DFT results

1. TiPt2Cu (space group P4/mmm, #123), (110) surface, 6.8 Å film: LDA work function 5.18 eV
2. Y2Zr2N3 (space group C2/m, #12), (001) surface, 5.5 Å film: LDA work function 3.68 eV
3. CaNbO3 (space group Pnma, #62), (001) surface, 5.5 Å film: mBEEF work function 2.58 eV
4. Au2Ag3 (space group Immm, #71), (001) surface, 7.2 Å film: PBEsol work function 4.34 eV
5. MnFe2Ga (space group Immm, #71), (010) surface, 4.0 Å film: LDA work function 4.78 eV
6. Sc3RhIn3Sn2 (space group P-62m, #189), (10-10) surface, 19.0 Å film: HISS work function 3.96 eV
7. BaIrIn2 (space group Cmcm, #63), (001) surface, 4.0 Å film: WC (remark: doubtful) work function 3.36 eV
8. NaPdTl2F6 (space group I4/mmm, #139), (100) surface, 5.9 Å film: PBEsol work function 5.21 eV
9. BaCuSe2 (space group P4/nmm, #129), (001) surface, 9.4 Å film: PBEsol work function 4.86 eV
10. Nb2Au, slab cut parallel to the (100) plane, about 8 Å thick, with W for the outermost Nb: TM work function 4.33 eV
11. V7Co6 (space group R-3m, #166), (10-11) surface, 8.0 Å film: r2SCAN+rVV10 work function 4.53 eV
12. Ru2CuAl3 (space group P4/nmm, #129), (100) surface, 4.2 Å film: v2-sregTM work function 4.60 eV
13. Co2PtNi4 (space group Imm2, #44), (100) surface, 6.3 Å film: WC work function 4.39 eV
14. Nb7Ru (space group I4/mmm), (100) surface, 11.4 Å film: HSE12s work function 4.51 eV
15. TiV3C2P2 (space group P3m1, #156), (11-20) surface, 7.6 Å film: LDA work function 4.72 eV
16. Ca2Cu2Ga (space group Immm), (100) surface, 4.2 Å film: PBEsol work function 2.96 eV
17. LaRhIn (space group P-62m, #189), (10-10) surface, 19.6 Å film: MS0 work function 2.78 eV
18. Hf2Zr3N4 (space group P-3m1), (10-10) surface, 5.6 Å film: r2SCAN work function 3.70 eV
19. Sc5HfZn6, slab cut parallel to the (010) plane, about 14 Å thick ({110} on the underlying cubic axes): PBEsol work function 3.87 eV
20. Ag3Sn, (100) film, about 9 Å thick ({11-20} on the underlying hexagonal axes), with Au for the outermost Ag: r2SCAN work function 4.65 eV
21. BaMg2AuZn (space group I4mm, #107), (100) surface, 9.0 Å film: PBEsol+D3(BJ) work function 3.17 eV
22. Ta4Al2CN (space group P-3m1, #164), (11-20) surface, 4.5 Å film: LDA work function 3.74 eV
23. Ru3Ir (space group P-6m2, #187), (11-20) surface, 4.0 Å film: PBEsol work function 4.71 eV
24. TiMo2NbC4 (space group C2/m), (010) surface, 7.7 Å film: HSE06 work function 3.90 eV